Simulation summary

Calculations on Sr2Ca2Mg2P2BiSb (Cm) with HSE06 hybrid DFT (remark: without LO-TO splitting) yield a top optical phonon of 303 cm⁻¹.
With PET-OMat-S (machine-learned potential), we obtain for Zn3WN4 (I-42m) a lowest optical phonon at the zone centre (negative if imaginary) of 139.0 cm⁻¹.
With LDA+U, we obtain for Cu1 O1 Te1 Y1 (#129) a theoretical band gap of 1.41 eV.
Calculations on Hf1 Ir1 Ru1 Si2 (#119) with PBEsol+SOC yield a density of states within about 0.2 eV of the Fermi level of 0.386 states/eV per atom.
With HISS, we obtain for Al3 Co1 Cr2 (#123) (remark: not the ground state; doubtful: it relaxed to a cell whose proportions differ from the given one's by over 8%) a bulk modulus of 111 GPa.
With DFT (PBEsol), we obtain for Al3 Pt1 (#164) (lattice parameters set to CuAl3 values) a theoretical band gap of 0.00 eV.
Calculations on Pd1 Sb1 Sr1 (#187) (uniaxial [1-100] strain of +3%) with rev-vdW-DF2 (remark: without LO-TO splitting) yield a top optical phonon of 179 cm⁻¹.
With r2SCAN meta-GGA, we obtain for Ta2AlC MAX phase (P63/mmc) (-3% biaxial strain in the (11-20) plane) a density of states within about 0.2 eV of the Fermi level of 0.277 states/eV per atom, an energy relative to the unstrained cell of 32.51 meV/atom and a mean in-plane stress, positive in tension of -12.62 GPa.
Calculations on Pd2GeSi (Pmc21) with DFT (PBEsol) yield a volume of 15.2 Å³ per atom.
With DFT-LDA, we obtain for LiS (P-6m2) a density of states within about 0.2 eV of the Fermi level of 0.099 states/eV per atom and a mean Fermi velocity of 3.974 10⁵ m/s.
Calculations on Ba4 Ge1 O8 Si1 (#31) (4 GPa) with rigid-ion Morse (force field) yield a lowest optical phonon at the zone centre (negative if imaginary) of -68.30 cm⁻¹.
Calculations on Al2 O4 Sr1 (#11) with HSE06 hybrid DFT yield an elastic Debye temperature of 662.9 K.